Computed values

Compound & Space group & Case & Functional & Result & experiment \\
\hline
antimony & #74 & - & r²SCAN+D4 & net magnetic moment μ 0.0 μ_B/atom & - \\
Co2 Mn6 Mo1 Ni6 O24 & #147 & - & DFT-HSE06 & calculated VBM–CBM gap 2.4 eV & - \\
arsenic triselenide & #12 & - & DFT-r2SCAN & calculated E_g (direct) 0.84 eV & As2Se3 (phase not stated): smallest direct gap 2.2 eV (single crystal, optical absorption and photoconduction) \\
Cr3 Si1 V2 & #164 & spin-unpolarized & DFT-r2SCAN & volume per atom 12 A^3/atom & - \\
Cd4 Ge3 Mn2 S18 Zn9 & #156 & - & DFT-r2SCAN & ρ 4.23 g/cc; energy relative to competing phases 54 meV per atom; cohesive energy (E_coh) 3.26 eV/atom & - \\
Ge5 Mn3 Ni24 & #221 & - & DFT-r2SCAN & volume per atom 11 A^3/atom & - \\
Co1 Ge1 Li1 Ti1 & #216 & - & DFT-r2SCAN & heat of formation -0.5 eV/atom & - \\
S2 Te4 & #12 & - & r²SCAN+rVV10 & net magnetic moment μ 0.0 μ_B/atom & - \\
B9 Ta1 Ti5 & #63 & - & DFT-r2SCAN & heat of formation -1.0 eV/atom & - \\
Ba1 Cr1 Nb4 O8 & #83 & - & DFT-r2SCAN & volume per atom 12 A^3/atom & - \\
Al1 Ni4 P1 Se4 & #164 & - & r²SCAN+rVV10 & ρ 5.80 g/cc; energy relative to competing phases 38 meV per atom; cohesive energy (E_coh) 4.31 eV/atom & - \\
Ga1 In1 S4 Zn1 & #11 & - & DFT-HSE06 & calculated E_g (direct) 2.94 eV & - \\